r²SCAN predicts that the (130) surface of Nb3Ge in P42/n has a work function of 3.9 eV.
r²SCAN predicts that the (110) face of tetragonal WMo2Tc3Al in P4/mmm, tetragonal has a work function of 4.8 eV.
r²SCAN gives the (114) surface of PdCdAs in I4/mmm a work function of 4.5 eV.
r2SCAN+rVV10 predicts that the (001) surface of InSnS2 in P4/mmm has a work function of 4.2 eV.
r²SCAN predicts that the (211) face of cubic Laves phase CuBe2 has a work function of 4.8 eV.
r²SCAN gives the (114) face of tetragonal Ti2Ru4BeSi in I41/amd, tetragonal a work function of 4.2 eV.
r²SCAN predicts that the (11-28) face of hexagonal Sc4BeB3O2 in P-6m2, hexagonal has a work function of 3.0 eV.
r²SCAN predicts that the (221) surface of LuGa2Al in Cmcm has a work function of 4.1 eV.
r²SCAN gives the (0001) face of trigonal FeNiPt in P3112, trigonal a work function of 5.1 eV.
r2SCAN+rVV10 predicts that the (02-21) face of trigonal Sn2Sb in P-3m1, trigonal has a work function of 4.2 eV.
r²SCAN gives the (100) surface of Ni2InO4 in Fd-3m a work function of 5.3 eV.
r²SCAN gives the (001) face of tetragonal La2Mg in I4/mmm, tetragonal a work function of 2.6 eV.